Simulation summary

With DFT-HSE06, we obtain for Ca<sub>2</sub>Te<sub>3</sub>O<sub>8</sub> (space group C2/c) a calculated smallest direct gap of 4.94 eV, a calculated E<sub>gap</sub> with SO coupling of 4.92 eV and a calculated direct band gap with SOC of 4.92 eV.
With DFT-r2SCAN, we obtain for La<sub>3</sub>Ce<sub>2</sub>UN<sub>6</sub> (space group C2/m) a calculated E<sub>gap</sub> with SO coupling of 0.00 eV.
Calculations on YGe<sub>3</sub> (space group Cmcm) with DFT-r2SCAN yield a shear elastic modulus of 56.9 GPa, a modulus of elasticity of 138 GPa, a Poisson's ratio (μ) of 0.21, a crystallographic density D<sub>x</sub> of 6.16 g cm⁻³, an inverse volume compressibility of 80.2 GPa and a universal anisotropic index of 0.11.
With DFT-r2SCAN, we obtain for BaGaGe (space group P-6m2) a 4s-projected electron count per Ge site in the occupied bands of 1.3, a mean energy of the filled germanium 4s states measured from the Fermi level of -9.00 eV, a 4p-projected electron count per Ge site in the occupied bands of 3.3 and a mean energy of the filled germanium 4p states measured from the Fermi level of -2.89 eV.
With DFT-r2SCAN, we obtain for Hf<sub>4</sub>Zr<sub>2</sub>In<sub>3</sub>C<sub>3</sub> (space group C2/c) a density of states at the Fermi energy including spin-orbit interaction of 0.24 per eV per atom.
Calculations on FrRbS2 (space group Imm2) with r²SCAN+rVV10 yield a formation energy per atom of -1.1 eV/atom.
Calculations on Sc4Pd2In5 (space group P2/m) with DFT-r2SCAN yield a formation energy per atom of -0.7 eV/atom.
With r²SCAN+U, we obtain for Li<sub>3</sub>MnSb<sub>4</sub>O<sub>12</sub> (space group P1) a N(E<sub>F</sub>) of 0.068 per eV per atom.